DFT results

gas-phase reaction SnClI₃ + HI → SnI₄ + HCl
functional: ωB97M-V//ωB97X-D3(BJ)
remark: this method missed its lab check on activation energies
enthalpy of activation at 298 K (singlet pathway, from separated reactants): 86.6 kJ/mol